First-principles data

Crystal, Case, Functional, Remark, "Log10 of the rate of crossing the barrier in s⁻¹ (from the gas at 1 Torr, per free site, 100 °C)", "Log10 of the rate of crossing the barrier in s⁻¹ (from the gas at 1 Torr, per free site, 200 °C)", "Log10 of the rate of crossing the barrier in s⁻¹ (from the gas at 1 Torr, per free site, 300 °C)", "Log10 of the rate of crossing the barrier in s⁻¹ (from the gas at 1 Torr, per free site, 400 °C)"
SiO2(101) surface (α-cristobalite) bearing 4.9 OH/nm² as single silanols, "reaction O-WCl4* + H2 → O-WHCl3* + HCl (co-reactant's ligand exchange; following O-H* + WCl5 → O-WCl4* + HCl; the grafted W is bonded to one O and one OH of the surface), 1.63 nm² cell", transition-state theory on RPBE//r²SCAN+rVV10, r2SCAN+rVV10 missed its lab check on barriers, -7.5, -4.9, -3.2, -2.1